Calculated properties

Formula; Symmetry; Case; Method; Average volume per atom [Å3/atom]
ordered Zr0.5Ti0.5; P-6m2, #187; superlattice with 3/3 periodicity; PET-OMAD-S (machine-learned potential); 19.5
ordered Mo0.5W0.5SeTe; P-6m2, #187; superlattice with 1/1 periodicity; MACE-MPA-0+D3(BJ) (machine-learned potential); 22.3
InBN2; P3m1, #156; -; DFT-PBE; 10.7
Bi2AlRuO6; R3, #146; superlattice with 1/1 periodicity; MACE-MPA-0 (machine-learned potential); 12.2